First-principles data

We ran scalar-relativistic r²SCAN on a pair of neutral S and Hf atoms in vacuum (sign convention: + for a positive Hf end, state: lowest found) and found that its permanent dipole moment (PDM) at R = 1.2 Å is -1.33 D, its permanent dipole moment (PDM) at R = 1.3 Å is -0.48 D, its permanent dipole moment (PDM) at R = 1.4 Å is 0.39 D, its permanent dipole moment (PDM) at R = 1.5 Å is 1.22 D, its permanent dipole moment (PDM) at R = 1.6 Å is 1.80 D and its permanent dipole moment (PDM) at R = 1.8 Å is 2.75 D.
When gaseous AuMe(CNMe) (name: methyl(methyl isocyanide)gold) is calculated with ωB97M-V without VV10//ωB97X-D3(BJ), the electric dipole moment is 7.62 D.
When gaseous InEt2 is calculated with PBE0-D3(BJ), the molecular dipole moment is 0.46 D, the HOMO energy, E<sub>HOMO</sub> is -4.77 eV, the calculated ΔE<sub>HOMO</sub>-LUMO is 2.58 eV, the ZPVE is 333.9 kJ/mol, the absolute entropy at 298 K (standard state) is 397 J/(mol K) and the harmonic wavenumber of the most intense infrared absorption is 3020 cm⁻¹.
When gaseous Ti(NMe2)3(hfac) (hfac: hexafluoroacetylacetonato) is calculated with PBE0-D3(BJ), the molecular dipole moment is 1.87 D, the HOMO energy, E<sub>HOMO</sub> is -6.26 eV, the calculated ΔE<sub>HOMO</sub>-LUMO is 3.65 eV, the ZPVE is 822.3 kJ/mol, the absolute entropy at 298 K (standard state) is 756 J/(mol K) and the harmonic wavenumber of the most intense infrared absorption is 1239 cm⁻¹.
We ran rev-vdW-DF2 on gaseous Zr(C14H18Si2)(NEt2)2 (C14H18Si2 has SMILES C[Si]1(C)c2ccc[c-]2[Si](C)(C)c2ccc[c-]21) (from the crystal with space group P21/c, 4 formula units per primitive cell) and found that its electric dipole moment is 0.18 D, its d<sub>avg</sub>(Zr–N) is 2.119 Å and its d<sub>avg</sub>(Zr–C) is 2.590 Å.
We ran scalar-relativistic r²SCAN on a pair of neutral Al and K atoms in vacuum (sign convention: + for a positive K end, state: lowest found) and found that its permanent dipole moment (PDM) at R = 0.9 Å is 4.93 D, its permanent dipole moment (PDM) at R = 1 Å is 5.54 D, its permanent dipole moment (PDM) at R = 1.1 Å is 5.60 D, its permanent dipole moment (PDM) at R = 1.2 Å is 5.79 D, its permanent dipole moment (PDM) at R = 1.3 Å is 6.04 D and its permanent dipole moment (PDM) at R = 1.4 Å is 6.28 D.
We ran PBE0-D3(BJ) on gaseous [Nb(NMe2)5]2 and found that its molecular dipole moment is 0.06 D, its HOMO energy, E<sub>HOMO</sub> is -5.43 eV, its calculated ΔE<sub>HOMO</sub>-LUMO is 4.71 eV, its ZPVE is 2156.9 kJ/mol, its absolute entropy at 298 K (standard state) is 1129 J/(mol K) and its harmonic wavenumber of the most intense infrared absorption is 2969 cm⁻¹.
When a pair of neutral Co and La atoms in vacuum (sign convention: + for a positive La end, state: lowest found) is calculated with scalar-relativistic r²SCAN, the permanent dipole moment (PDM) at R = 0.7 Å is 2.72 D, the permanent dipole moment (PDM) at R = 0.8 Å is 0.41 D, the permanent dipole moment (PDM) at R = 0.9 Å is 1.31 D, the permanent dipole moment (PDM) at R = 1 Å is 2.82 D, the permanent dipole moment (PDM) at R = 1.1 Å is 3.78 D and the permanent dipole moment (PDM) at R = 1.2 Å is 4.13 D.